First-principles data

At the HSE level, RbLiSiF6 [#216] shows a calculated Eg^dir of 9.98 eV.
According to HSE, BaZnPH [#129] has a calculated Eg^dir of 1.18 eV.